Relaxed structures from a DFT study of interstitial H near the interface of orthorhombic HfO2(100) on amorphous Al2O3

They can include metastable forms and reference structures, such as a clean host or a free molecule. Learned potentials proposed many of the starting structures, and made any amorphous part.

A periodic cell (Al54HHf50O181, charge -1), relaxed in r2SCAN:
286
Lattice="11.2608 0 0 0.0512 11.2991 0 0 0 24.4026" pbc="T T T"
O 7.079 3.941 0.014
O 6.152 1.589 0.077
O 1.368 3.396 0.149
O 3.597 8.151 0.103
O 7.477 8.668 0.117
O 4.483 10.737 0.087
O 4.658 4.464 0.221
O 8.577 6.087 0.156
O 10.043 10.039 0.372
O 8.951 2.167 0.515
O 11.074 6.447 0.53
O 1.806 10.948 0.535
Hf 6.395 11.063 0.932
Hf 4.119 6.371 1.047
Hf 1.889 1.658 1.116
Hf 8.816 4.226 1.133
Hf 11.053 8.32 1.214
Hf 1.061 5.057 1.415
Hf 3.244 9.694 1.45
Hf 9.837 0.612 1.546
Hf 5.509 3.033 1.45
Hf 7.512 7.182 1.494
O 3.755 1.798 1.805
O 8.139 10.888 1.962
O 10.591 4.016 2.064
O 1.54 8.543 2.058
O 5.901 6.117 2.204
O 9.421 7.893 2.404
O 0.431 1.137 2.486
O 7.292 3.396 2.536
O 2.802 5.617 2.517
O 5.091 10.172 2.451
O 6.043 1.201 2.67
O 3.865 7.952 2.691
O 1.626 3.376 2.756
O 8.338 5.637 2.772
O 10.55 10.215 2.832
O 0.397 6.343 3.119
O 7.087 8.492 3.109
O 2.658 10.865 3.136
O 9.371 1.741 3.224
O 4.874 3.905 3.227
Hf 4.332 0.64 3.7
Hf 8.778 9.618 3.681
Hf 11.107 2.88 3.761
Hf 6.577 5.106 3.843
Hf 2.118 7.4 3.763
Hf 7.526 1.831 4.062
Hf 3.059 4.069 4.102
Hf 9.847 6.339 4.061
Hf 5.309 8.626 4.067
Hf 0.807 10.852 4.089
O 3.151 1.998 4.609
O 9.955 4.302 4.646
O 0.929 8.807 4.628
O 7.681 11.055 4.609
O 5.421 6.575 4.668
O 0.14 1.29 5.114
O 2.4 5.817 5.114
O 9.173 8.082 5.07
O 4.668 10.37 5.098
O 6.903 3.53 5.165
O 5.77 1.299 5.335
O 8.059 5.808 5.343
O 3.528 8.103 5.306
O 1.298 3.538 5.375
O 10.313 10.336 5.395
O 8.778 2.015 5.823
O 4.302 4.272 5.835
O 11.056 6.543 5.811
O 6.571 8.821 5.798
O 2.06 11.049 5.826
Hf 1.931 1.789 6.385
Hf 8.707 4.072 6.386
Hf 4.21 6.348 6.366
Hf 10.948 8.605 6.371
Hf 6.489 10.867 6.362
Hf 9.938 0.617 6.713
Hf 5.466 2.867 6.73
Hf 0.954 5.123 6.714
Hf 7.734 7.393 6.696
Hf 3.256 9.667 6.7
O 6.061 6.198 7.209
O 1.526 8.542 7.249
O 3.756 1.697 7.272
O 10.531 3.939 7.264
O 8.28 10.769 7.287
O 0.468 1.111 7.718
O 7.245 3.402 7.74
O 2.736 5.643 7.697
O 9.507 7.922 7.744
O 5.046 10.177 7.766
O 3.924 7.906 7.86
O 6.121 1.144 7.995
O 1.6 3.377 8.03
O 8.432 5.649 7.951
O 10.612 10.16 7.989
O 0.375 6.239 8.436
O 7.167 8.479 8.418
O 9.37 1.743 8.471
O 4.887 3.955 8.477
O 2.695 10.742 8.474
Hf 2.12 7.383 8.922
Hf 4.368 0.593 9.018
Hf 11.053 2.864 9.028
Hf 6.623 5.128 8.973
Hf 8.831 9.667 9.052
Hf 5.355 8.595 9.327
Hf 0.83 10.782 9.287
Hf 7.569 1.839 9.407
Hf 3.081 4.005 9.36
Hf 9.855 6.363 9.353
O 5.384 6.534 9.761
O 3.158 1.955 9.901
O 9.965 4.324 9.929
O 0.891 8.749 9.869
O 7.678 11.104 9.942
O 2.389 5.743 10.23
O 0.164 1.222 10.279
O 6.968 3.58 10.328
O 3.468 8.12 10.375
O 9.262 8.09 10.412
O 8.008 5.861 10.512
O 4.723 10.339 10.464
O 10.27 10.389 10.596
O 5.709 1.347 10.668
O 1.3 3.501 10.727
O 6.709 8.833 10.956
O 8.829 2.016 11.142
O 2.037 10.901 11.126
O 4.311 4.23 11.18
O 11.09 6.577 11.195
Hf 4.106 6.36 11.442
Hf 1.849 1.578 11.498
Hf 8.6 4.15 11.627
Hf 11.036 8.708 11.634
Hf 6.477 10.805 11.674
Hf 7.812 7.392 11.942
Hf 0.923 5.105 11.952
Hf 9.953 0.606 12.128
Hf 3.382 9.535 12.06
Hf 5.305 2.757 12.167
O 5.812 6.799 12.407
H 3.846 7.838 12.457
O 10.439 4.123 12.573
O 8.39 10.613 12.635
O 3.389 1.977 12.723
O 2.524 6.022 12.787
O 1.533 8.511 12.794
O 0.383 1.616 12.909
O 7.074 3.378 12.921
O 8.291 5.678 13.056
O 9.696 8.057 13.12
O 5.195 9.68 13.095
O 11.057 10.319 13.083
O 6.062 0.89 13.17
O 1.38 3.878 13.808
O 7.407 8.194 13.785
O 9.363 1.975 13.857
Al 10.906 2.978 13.867
O 2.865 10.454 13.852
Al 5.614 7.786 13.987
Al 8.646 9.486 14.045
Al 2.906 2.926 14.145
O 4.439 3.796 14.097
Al 2.116 7.197 14.143
Al 1.2 9.956 14.156
Al 7.849 2.713 14.336
O 0.362 6.312 14.413
O 3.739 7.917 14.436
Al 7.695 5.759 14.717
Al 10.235 7.386 14.743
Al 6.303 0.306 14.818
O 5.945 6.088 14.836
Al 4.164 9.693 14.992
Al 4.474 5.173 15.173
O 7.783 10.577 15.207
O 1.279 8.46 15.348
O 8.052 4.138 15.382
Al 0.985 4.888 15.389
O 2.706 5.666 15.42
O 9.926 9.076 15.414
O 6.892 1.818 15.466
O 10.767 3.832 15.518
O 5.675 8.716 15.52
O 2.321 2.268 15.578
O 0.782 11.029 15.598
O 8.966 6.578 15.714
O 4.954 11.25 15.744
Al 1.661 0.992 16.462
O 3.228 9.789 16.521
Al 11.038 9.926 16.538
Al 9.344 3.993 16.602
O 4.476 4.875 16.933
Al 2.147 8.562 16.944
Al 8.266 10.27 16.881
Al 6.219 8.16 17.043
Al 7.287 1.97 17.15
O 9.041 2.328 17.19
O 1.115 5.153 17.234
Al 2.899 5.575 17.425
O 6.693 6.449 17.432
O 7.933 8.626 17.396
Al 4.32 10.914 17.428
O 9.847 10.894 17.413
Al 8.58 6.859 17.647
O 7.322 0.281 17.719
O 0.501 1.479 17.723
O 2.771 0.606 17.791
O 3.018 7.299 17.753
O 0.718 9.168 17.849
O 6.452 3.199 17.936
Al 5.96 4.851 17.88
O 5.326 9.359 17.945
O 8.981 5.048 17.972
Al 10.1 1.243 18.104
O 10.314 7.121 18.25
Al 0.21 5.8 18.607
O 5.046 0.303 18.93
Al 1.656 1.073 19.131
O 3.079 5.295 19.268
Al 0.043 8.302 19.305
Al 6.862 0.066 19.417
O 1.19 6.949 19.524
O 5.831 4.933 19.644
Al 4.947 9.166 19.609
O 10.099 2.055 19.719
O 1.649 2.81 19.747
O 7.956 6.776 19.728
Al 3.027 7.181 19.721
O 10.79 4.691 19.797
O 3.179 9.146 19.824
O 4.945 7.43 19.858
Al 8.991 5.105 19.96
O 0.53 11.163 19.963
O 8.662 0.113 20.101
O 9.787 8.861 20.136
Al 3.018 3.852 20.226
O 6.729 1.599 20.335
O 4.415 2.82 20.277
O 8.074 3.662 20.308
Al 6.278 6.438 20.326
O 6.353 9.966 20.341
Al 4.464 1.069 20.393
Al 0.041 3.134 20.38
Al 6.227 3.359 20.399
O 2.779 0.533 20.462
Al 8.521 1.919 20.621
Al 10.199 10.556 20.643
Al 2.041 10.211 20.723
O 0.814 8.917 20.973
Al 8.863 7.666 21.137
O 9.266 5.96 21.576
O 3.02 7.136 21.796
O 4.992 0.317 21.949
O 2.494 4.267 21.922
O 7.707 8.699 22.03
O 0.176 2.713 22.094
O 6.388 6.243 22.064
Al 6.308 10.268 22.084
O 6.147 3.516 22.231
O 8.663 2.045 22.394
O 0.455 6.316 22.441
Al 0.273 8.074 22.398
O 2.76 10.077 22.404
O 10.264 10.546 22.399
O 5.263 8.875 22.537
Al 2.117 5.87 22.634
Al 3.563 8.524 22.779
Al 1.752 2.958 22.884
O 9.823 7.964 22.894
Al 3.638 0.151 23.083
Al 6.55 7.764 23.098
Al 7.186 2.485 23.32
Al 10.011 5.974 23.286
O 2.705 1.594 23.383
Al 10.113 2.448 23.407
Al 6.003 4.966 23.371
Al 8.814 9.56 23.389
O 7.4 10.846 23.387
O 9.991 4.201 23.768
O 0.819 8.897 23.822
Al 0.266 10.645 23.792
O 11.11 1.1 24.218
O 5.871 6.667 24.311
O 2.409 5.82 24.362

A periodic cell (Al54HHf50O181, charge -1), relaxed in r2SCAN:
286
Lattice="11.2608 0 0 0.0512 11.2991 0 0 0 24.4026" pbc="T T T"
O 7.081 3.952 0.026
O 6.162 1.591 0.084
O 1.369 3.408 0.146
O 3.605 8.157 0.11
O 7.475 8.68 0.122
O 4.486 10.742 0.095
O 4.66 4.47 0.23
O 8.579 6.101 0.151
O 10.048 10.051 0.372
O 8.95 2.177 0.505
O 11.078 6.457 0.526
O 1.812 10.959 0.538
Hf 6.398 11.062 0.939
Hf 1.892 1.671 1.12
Hf 8.82 4.239 1.133
Hf 4.122 6.374 1.054
Hf 11.055 8.329 1.216
Hf 1.061 5.065 1.413
Hf 9.838 0.62 1.548
Hf 5.511 3.031 1.456
Hf 7.514 7.191 1.5
Hf 3.244 9.699 1.46
O 3.756 1.8 1.808
O 8.144 10.894 1.966
O 10.594 4.018 2.064
O 1.54 8.544 2.063
O 5.901 6.13 2.212
O 9.421 7.897 2.401
O 0.432 1.139 2.485
O 7.295 3.396 2.54
O 2.801 5.617 2.516
O 5.092 10.168 2.456
O 6.043 1.198 2.675
O 3.859 7.953 2.707
O 1.628 3.376 2.755
O 8.338 5.64 2.771
O 10.553 10.217 2.832
O 0.396 6.345 3.12
O 7.087 8.495 3.116
O 2.658 10.864 3.144
O 9.373 1.744 3.223
O 4.875 3.909 3.229
Hf 4.338 0.628 3.712
Hf 8.784 9.617 3.689
Hf 11.11 2.878 3.765
Hf 6.576 5.102 3.847
Hf 2.117 7.393 3.771
Hf 7.528 1.824 4.067
Hf 3.06 4.06 4.107
Hf 9.846 6.332 4.066
Hf 5.31 8.612 4.082
Hf 0.809 10.849 4.094
O 3.156 1.991 4.615
O 0.937 8.802 4.637
O 7.685 11.049 4.617
O 9.956 4.299 4.652
O 5.411 6.559 4.681
O 0.143 1.282 5.11
O 2.397 5.805 5.113
O 9.172 8.072 5.07
O 4.664 10.355 5.103
O 6.901 3.521 5.166
O 5.771 1.283 5.337
O 8.049 5.799 5.347
O 3.531 8.086 5.341
O 1.298 3.528 5.377
O 10.314 10.325 5.396
O 8.783 2.009 5.822
O 4.304 4.26 5.844
O 11.057 6.534 5.814
O 6.572 8.809 5.8
O 2.058 11.035 5.839
Hf 1.94 1.778 6.395
Hf 8.698 4.063 6.395
Hf 4.191 6.327 6.384
Hf 10.954 8.593 6.374
Hf 6.481 10.851 6.373
Hf 9.935 0.609 6.711
Hf 5.468 2.842 6.738
Hf 0.944 5.106 6.719
Hf 7.727 7.385 6.703
Hf 3.233 9.649 6.727
O 6.038 6.222 7.235
O 3.765 1.669 7.283
O 10.523 3.926 7.278
O 1.506 8.53 7.277
O 8.281 10.751 7.291
O 0.465 1.095 7.708
O 7.243 3.382 7.743
O 2.723 5.61 7.695
O 9.504 7.913 7.744
O 5.035 10.141 7.771
O 8.418 5.635 7.947
O 3.843 7.881 7.932
O 6.143 1.104 7.995
O 1.601 3.347 8.024
O 10.622 10.147 7.992
O 0.373 6.237 8.441
O 7.155 8.464 8.424
O 9.37 1.711 8.474
O 4.894 3.922 8.477
O 2.698 10.723 8.503
Hf 4.402 0.553 9.047
Hf 11.054 2.831 9.033
Hf 6.601 5.121 8.987
Hf 2.09 7.337 8.982
Hf 8.85 9.656 9.042
Hf 3.091 3.974 9.35
Hf 5.33 8.515 9.323
Hf 0.833 10.751 9.291
Hf 7.572 1.81 9.438
Hf 9.827 6.373 9.35
O 5.29 6.441 9.783
O 3.194 1.93 9.91
O 0.903 8.744 9.894
O 10.025 4.346 9.96
O 7.696 11.035 10.007
O 2.401 5.697 10.217
O 0.212 1.182 10.26
O 6.994 3.573 10.317
O 9.228 8.099 10.406
O 8.009 5.873 10.499
O 4.717 10.311 10.511
O 5.749 1.327 10.634
O 3.482 8.013 10.611
O 10.248 10.395 10.62
O 1.299 3.444 10.678
O 6.526 8.688 10.904
O 8.89 2.041 11.117
O 4.314 4.196 11.201
O 11.062 6.6 11.158
O 2.095 10.848 11.179
Hf 1.867 1.532 11.483
Hf 8.592 4.156 11.62
Hf 4.087 6.231 11.589
Hf 10.998 8.731 11.64
Hf 6.575 10.647 11.726
Hf 0.813 5.045 11.834
Hf 7.789 7.394 11.975
Hf 3.416 9.482 12.077
Hf 9.984 0.675 12.218
Hf 5.313 2.66 12.162
O 5.864 6.74 12.362
H 7.827 9.227 12.377
O 10.432 4.127 12.598
O 3.38 1.946 12.709
O 2.365 5.885 12.704
O 1.502 8.501 12.749
O 0.441 1.671 12.931
O 7.079 3.316 12.895
O 8.45 11.006 12.938
O 5.939 0.828 13.126
O 8.302 5.649 13.054
O 9.667 8.062 13.145
O 11.116 10.336 13.06
O 5.292 9.633 13.204
O 3.785 7.674 13.389
O 9.431 2.076 13.913
Al 10.955 3.034 13.927
O 1.377 3.884 13.905
Al 5.564 7.691 13.929
O 2.912 10.404 13.857
Al 2.099 7.138 14.005
Al 8.552 9.427 14.001
Al 2.871 2.867 14.132
O 4.403 3.731 14.108
O 7.412 7.866 14.111
Al 1.225 9.899 14.143
Al 7.905 2.811 14.343
O 0.348 6.376 14.442
Al 7.645 5.921 14.701
Al 6.369 0.327 14.752
O 5.843 6.015 14.802
Al 10.183 7.364 14.759
Al 4.215 9.909 14.999
Al 4.44 5.08 15.191
O 7.632 10.399 15.245
O 1.594 8.418 15.258
O 7.004 1.794 15.412
O 7.982 4.231 15.384
Al 0.985 4.973 15.393
O 2.755 5.793 15.352
O 9.973 9.052 15.405
O 2.371 2.102 15.533
O 5.183 8.455 15.507
O 10.758 3.931 15.563
O 0.791 10.959 15.591
O 5.006 0.001 15.775
O 9.015 6.515 15.795
Al 1.693 0.897 16.477
O 3.213 9.948 16.509
Al 10.977 9.964 16.549
Al 9.295 4.112 16.581
Al 2.207 8.63 16.92
Al 8.185 10.263 16.911
O 4.419 4.833 16.954
Al 6.101 8.124 16.977
Al 7.308 1.996 17.113
O 9.045 2.404 17.172
O 1.167 5.228 17.224
O 7.841 8.601 17.342
O 6.632 6.444 17.393
O 9.779 10.925 17.393
Al 2.922 5.656 17.452
Al 4.348 10.991 17.459
O 7.299 0.319 17.728
O 0.503 1.418 17.704
Al 8.54 6.875 17.669
O 2.808 0.672 17.846
O 3.083 7.378 17.753
O 0.713 9.165 17.786
O 6.416 3.188 17.884
Al 5.939 4.838 17.864
O 5.334 9.406 17.894
O 8.913 5.074 18.017
Al 10.087 1.294 18.069
O 10.297 7.135 18.273
Al 0.229 5.841 18.602
O 5.047 0.293 18.99
Al 1.652 1.106 19.146
O 3.095 5.353 19.287
Al 0.048 8.334 19.289
Al 6.877 0.108 19.441
O 1.216 6.998 19.492
O 5.844 4.947 19.632
Al 4.971 9.225 19.577
O 10.108 2.089 19.697
O 1.646 2.854 19.72
O 7.938 6.824 19.713
Al 3.047 7.24 19.739
O 10.799 4.724 19.775
O 4.961 7.483 19.843
O 3.198 9.201 19.818
Al 8.989 5.133 19.943
O 0.538 11.175 19.962
O 8.672 0.15 20.103
O 9.791 8.9 20.123
Al 3.021 3.889 20.217
O 6.737 1.636 20.347
O 4.416 2.85 20.289
O 8.078 3.692 20.321
Al 6.27 6.463 20.317
O 6.391 9.978 20.335
Al 4.45 1.1 20.426
Al 0.044 3.171 20.372
Al 6.232 3.388 20.431
O 2.762 0.581 20.503
Al 8.532 1.955 20.619
Al 10.205 10.588 20.645
Al 2.047 10.239 20.735
O 0.825 8.934 20.966
Al 8.863 7.697 21.12
O 9.268 5.991 21.556
O 3.026 7.163 21.791
O 2.495 4.288 21.917
O 4.998 0.322 21.956
O 7.711 8.71 22.035
O 0.186 2.732 22.083
O 6.377 6.252 22.056
Al 6.32 10.272 22.083
O 6.156 3.523 22.251
O 8.677 2.062 22.392
O 0.46 6.336 22.429
Al 0.277 8.095 22.393
O 2.766 10.091 22.412
O 10.275 10.561 22.399
O 5.272 8.886 22.541
Al 2.121 5.891 22.63
Al 3.573 8.541 22.789
Al 1.762 2.973 22.882
O 9.828 7.982 22.89
Al 3.644 0.163 23.095
Al 6.554 7.769 23.099
Al 7.21 2.49 23.341
Al 10.01 5.994 23.278
O 2.716 1.611 23.389
Al 10.125 2.464 23.405
Al 6.005 4.976 23.382
Al 8.818 9.571 23.393
O 7.41 10.857 23.387
O 9.992 4.218 23.76
O 0.825 8.908 23.822
Al 0.274 10.657 23.797
O 11.116 1.115 24.218
O 5.876 6.671 24.311
O 2.412 5.832 24.358

A periodic cell (Al54HHf50O181, charge -1), relaxed in r2SCAN:
286
Lattice="11.2608 0 0 0.0512 11.2991 0 0 0 24.4026" pbc="T T T"
O 7.079 3.951 0.038
O 6.163 1.591 0.094
O 3.599 8.154 0.119
O 7.476 8.674 0.123
O 4.482 10.735 0.097
O 1.373 3.405 0.157
O 4.658 4.468 0.235
O 8.579 6.1 0.167
O 10.042 10.045 0.375
O 8.936 2.179 0.504
O 11.079 6.455 0.529
O 1.81 10.959 0.532
Hf 6.391 11.067 0.947
Hf 1.891 1.667 1.129
Hf 8.815 4.243 1.146
Hf 4.121 6.374 1.06
Hf 11.05 8.324 1.22
Hf 1.062 5.067 1.422
Hf 5.512 3.037 1.466
Hf 7.512 7.198 1.511
Hf 3.241 9.702 1.469
Hf 9.831 0.624 1.554
O 3.756 1.808 1.814
O 8.137 10.899 1.966
O 10.592 4.024 2.068
O 1.533 8.557 2.067
O 5.893 6.147 2.226
O 9.417 7.909 2.411
O 0.425 1.153 2.488
O 2.797 5.631 2.523
O 5.086 10.183 2.464
O 7.291 3.411 2.555
O 6.04 1.211 2.687
O 3.852 7.97 2.721
O 1.625 3.389 2.765
O 8.333 5.652 2.787
O 10.542 10.239 2.842
O 0.389 6.36 3.124
O 7.081 8.509 3.125
O 2.65 10.885 3.14
O 9.364 1.755 3.229
O 4.873 3.925 3.237
Hf 4.33 0.65 3.72
Hf 8.775 9.637 3.699
Hf 11.103 2.892 3.771
Hf 2.104 7.416 3.784
Hf 6.57 5.125 3.862
Hf 7.522 1.845 4.083
Hf 3.057 4.085 4.114
Hf 9.84 6.36 4.079
Hf 5.305 8.636 4.091
Hf 0.803 10.865 4.105
O 3.151 2.015 4.618
O 0.918 8.822 4.639
O 7.675 11.071 4.623
O 9.948 4.317 4.657
O 5.419 6.59 4.7
O 0.132 1.301 5.121
O 2.392 5.832 5.122
O 9.162 8.099 5.078
O 4.662 10.382 5.11
O 6.898 3.551 5.187
O 5.763 1.319 5.351
O 1.292 3.547 5.377
O 8.05 5.83 5.369
O 3.526 8.114 5.353
O 10.304 10.35 5.406
O 8.765 2.031 5.843
O 11.051 6.562 5.82
O 6.558 8.839 5.824
O 2.063 11.062 5.838
O 4.296 4.298 5.851
Hf 1.93 1.797 6.393
Hf 8.702 4.091 6.405
Hf 4.197 6.375 6.404
Hf 10.929 8.625 6.394
Hf 6.468 10.886 6.39
Hf 9.916 0.619 6.733
Hf 5.462 2.892 6.746
Hf 0.948 5.132 6.71
Hf 7.704 7.415 6.726
Hf 3.254 9.68 6.747
O 3.757 1.723 7.278
O 10.526 3.958 7.279
O 6.037 6.218 7.253
O 1.509 8.575 7.263
O 8.254 10.769 7.309
O 0.455 1.122 7.722
O 2.724 5.658 7.7
O 9.47 7.94 7.744
O 7.24 3.438 7.776
O 5.035 10.212 7.791
O 6.123 1.184 8.014
O 1.603 3.388 8.023
O 8.408 5.662 7.973
O 3.901 7.943 7.962
O 10.57 10.182 8.003
O 0.363 6.243 8.426
O 9.371 1.773 8.481
O 4.888 3.988 8.496
O 7.107 8.471 8.483
O 2.685 10.78 8.495
Hf 4.378 0.612 9.027
Hf 11.072 2.859 9.033
Hf 6.597 5.163 9.009
Hf 2.076 7.38 8.952
Hf 8.769 9.671 9.111
Hf 9.851 6.367 9.338
Hf 0.807 10.772 9.278
Hf 7.577 1.9 9.413
Hf 3.075 4.036 9.362
Hf 5.334 8.591 9.496
O 5.332 6.563 9.827
O 0.801 8.766 9.819
O 3.182 1.986 9.902
O 9.992 4.332 9.946
O 7.699 11.2 9.938
O 2.39 5.734 10.232
O 0.181 1.202 10.295
O 6.931 3.614 10.385
O 9.307 8.07 10.384
O 8.021 5.871 10.529
O 3.187 8.096 10.519
O 4.753 10.389 10.502
O 10.238 10.401 10.609
O 5.71 1.391 10.699
O 1.305 3.467 10.697
O 6.947 8.986 10.986
O 2.101 10.865 11.148
O 8.83 2.06 11.164
O 4.327 4.341 11.196
O 11.088 6.571 11.19
Hf 1.898 1.536 11.486
H 4.991 8.368 11.49
Hf 4.117 6.449 11.557
Hf 11.042 8.72 11.612
Hf 8.642 4.18 11.651
Hf 6.565 10.933 11.7
Hf 0.89 5.062 11.89
Hf 7.868 7.407 11.939
Hf 9.997 0.627 12.144
Hf 5.366 2.896 12.115
Hf 3.494 9.516 12.058
O 5.986 6.632 12.394
O 10.47 4.08 12.591
O 3.467 1.965 12.669
O 2.458 5.938 12.729
O 8.439 10.666 12.685
O 1.51 8.488 12.768
O 0.443 1.622 12.92
O 7.081 3.608 12.959
O 8.492 5.741 13.107
O 9.643 8.097 13.07
O 11.095 10.322 13.066
O 6.464 1.182 13.182
O 5.322 10.167 13.289
O 3.892 7.771 13.408
O 9.381 1.942 13.836
O 7.35 8.24 13.794
O 2.891 10.388 13.849
Al 10.927 2.951 13.902
O 1.412 3.858 13.873
Al 5.683 7.59 13.947
Al 2.134 7.158 14.019
Al 8.656 9.478 14.041
Al 2.915 2.839 14.118
O 4.438 3.739 14.101
Al 1.222 9.867 14.133
Al 7.749 2.535 14.21
O 0.331 6.326 14.403
Al 10.1 7.259 14.641
Al 6.334 0.259 14.716
Al 7.705 5.554 14.67
O 5.962 5.973 14.833
Al 4.234 9.918 14.966
Al 4.477 5.08 15.19
O 7.76 10.495 15.231
O 8.066 3.976 15.35
O 2.791 5.798 15.34
O 1.604 8.382 15.266
Al 0.987 4.928 15.357
O 9.999 8.957 15.359
O 6.921 1.727 15.505
O 2.372 2.046 15.491
O 10.787 3.826 15.545
O 5.272 8.457 15.459
O 0.776 10.91 15.594
O 8.878 6.496 15.693
O 5.055 11.287 15.796
Al 1.669 0.868 16.465
O 3.241 9.899 16.492
Al 10.977 9.876 16.532
Al 9.33 3.909 16.594
O 4.433 4.803 16.943
Al 2.224 8.599 16.918
Al 8.178 10.243 16.92
Al 6.103 8.089 16.98
Al 7.291 1.942 17.159
O 1.174 5.197 17.185
O 9.046 2.27 17.256
O 7.841 8.561 17.285
Al 2.928 5.628 17.44
O 6.614 6.407 17.432
O 9.792 10.818 17.416
Al 4.346 10.96 17.456
Al 8.533 6.812 17.589
O 0.483 1.379 17.707
O 3.104 7.346 17.748
O 7.281 0.256 17.758
O 2.798 0.639 17.83
O 0.73 9.12 17.782
O 6.432 3.16 17.948
Al 5.926 4.802 17.901
O 8.95 5.015 17.941
O 5.337 9.367 17.895
Al 10.085 1.163 18.168
O 10.284 7.109 18.214
Al 0.214 5.813 18.553
O 5.033 0.246 19.01
Al 1.645 1.086 19.134
O 3.099 5.325 19.273
Al 0.037 8.296 19.268
Al 6.88 0.076 19.461
O 1.206 6.962 19.462
Al 4.974 9.207 19.58
O 10.145 2.073 19.743
O 1.658 2.837 19.715
O 5.819 4.918 19.664
O 7.948 6.766 19.711
Al 3.047 7.215 19.728
O 10.8 4.713 19.752
O 3.195 9.174 19.809
Al 8.993 5.112 19.93
O 4.963 7.464 19.855
O 0.525 11.139 19.936
O 8.719 0.14 20.043
O 9.785 8.855 20.116
Al 3.035 3.868 20.217
O 4.421 2.814 20.293
O 8.085 3.671 20.303
Al 6.273 6.437 20.322
Al 4.426 1.066 20.43
O 6.761 1.597 20.368
Al 0.064 3.175 20.382
Al 6.241 3.35 20.431
O 6.399 9.95 20.353
O 2.74 0.556 20.497
Al 8.555 1.943 20.622
Al 10.214 10.539 20.644
Al 2.04 10.208 20.723
O 0.815 8.905 20.955
Al 8.861 7.659 21.124
O 9.277 5.958 21.56
O 3.022 7.151 21.79
O 2.511 4.279 21.916
O 4.978 0.3 21.959
O 7.715 8.681 22.039
O 0.199 2.749 22.097
O 6.381 6.237 22.063
Al 6.302 10.261 22.097
O 6.173 3.504 22.256
O 8.69 2.051 22.394
O 0.463 6.32 22.433
Al 0.277 8.078 22.396
O 2.758 10.071 22.405
O 10.268 10.539 22.396
Al 2.125 5.879 22.633
O 5.268 8.869 22.551
Al 3.568 8.526 22.794
Al 1.773 2.975 22.893
O 9.829 7.96 22.893
Al 3.625 0.145 23.103
Al 6.554 7.753 23.103
Al 10.011 5.984 23.284
O 2.716 1.604 23.392
Al 7.23 2.482 23.36
Al 10.132 2.466 23.409
Al 6.005 4.962 23.383
Al 8.812 9.554 23.395
O 7.403 10.847 23.384
O 9.989 4.214 23.774
O 0.819 8.903 23.822
Al 0.264 10.65 23.8
O 11.107 1.108 24.219
O 5.875 6.662 24.318
O 2.413 5.826 24.361
